When Cd2SnGeP4 [I-4] is calculated with r2SCANh, the mean atomic volume is 24 A^3/atom.